Calculated properties

formula, symmetry, case, functional, remark, result
cubic sodium tantalum oxide, -, -1.5% [001] uniaxial strain, PBE, -, E(ε) − E(0) 4.087 meV/atom; uniaxial stress (tension positive) -6.882 GPa
ZrTi3O8, P-4m2, "+2.4% biaxial strain in the (001) plane, other dimensions held", GFN1-xTB (tight binding), -, E(ε) − E(0) 12.17 meV/atom; mean biaxial stress (tension positive) 6.913 GPa
trigonal Ti3VAl2C2, P3m1, "(0001) biaxial strain, ε = -1%", MACE-MPA-0 (machine-learned potential), -, E(ε) − E(0) 2.886 meV/atom; mean biaxial stress (tension positive) -3.529 GPa
wolframite indium orthoniobate, -, "[001], [010] shear strain component = +3.6%", PBE, -, E(ε) − E(0) 3.298 meV/atom; shear component of the stress tensor 2.338 GPa
rhombohedral AlNi, R-3m, "(0001) biaxial strain, ε = +3%", PET-MAD-S 1.6 (machine-learned potential), -, E(ε) − E(0) 14.81 meV/atom; mean biaxial stress (tension positive) 5.990 GPa
rhombohedral aluminium carbide, -, +1% [0001] uniaxial strain, PBEsol, -, E(ε) − E(0) 1.241 meV/atom; uniaxial stress (tension positive) 3.477 GPa
MgZn2In2O6, R3m, +1.6% biaxial strain in the (0001) plane, PBE, -, E(ε) − E(0) 5.258 meV/atom; mean biaxial stress (tension positive) 3.818 GPa
trigonal Cu4In3GaO8, P-3m1, "+1.5% biaxial strain in (0001), no Poisson relaxation", PBEsol, -, E(ε) − E(0) 4.130 meV/atom; mean biaxial stress (tension positive) 3.669 GPa
monoclinic Ga5AlP6, Cm, "(001) biaxial strain, ε = -1%", PET-OMAD-S+D3(BJ) (machine-learned potential), -, E(ε) − E(0) 2.287 meV/atom; mean biaxial stress (tension positive) -1.895 GPa
4H-carborundum, -, "(10-10) biaxial strain, ε = +1%", MACE-MPA-0 (machine-learned potential), -, E(ε) − E(0) 3.355 meV/atom; mean biaxial stress (tension positive) 5.003 GPa
high quartz (silicon dioxide), -, "(10-10) biaxial strain, ε = +1.2%", PET-OMat-S (machine-learned potential), -, E(ε) − E(0) 2.619 meV/atom; mean biaxial stress (tension positive) 2.492 GPa
cubic titanium(IV) sulfide, -, "(001) biaxial strain, ε = -0.75%", MACE-MPA-0 (machine-learned potential), -, E(ε) − E(0) 0.427 meV/atom; mean biaxial stress (tension positive) -0.468 GPa
trigonal Mo4STe7, P3m1, "+2.4% biaxial strain in (0001), no Poisson relaxation", rev-vdW-DF2, doubtful, E(ε) − E(0) 13.45 meV/atom
trigonal V2CN, P-3m1, -1% [0001] uniaxial strain, CHGNet 0.3.0 (machine-learned potential), -, E(ε) − E(0) 1.218 meV/atom; uniaxial stress (tension positive) -4.206 GPa
orthorhombic TaNbP2, Imm2, "(010) biaxial strain, ε = -1.2%", PBE, -, E(ε) − E(0) 4.961 meV/atom; mean biaxial stress (tension positive) -3.868 GPa
wurtzite gallium(III) arsenide, P63mc, "(0001) biaxial strain, ε = -2.4%", PET-OMat-S+D3(BJ) (machine-learned potential), -, E(ε) − E(0) 13.67 meV/atom; mean biaxial stress (tension positive) -4.097 GPa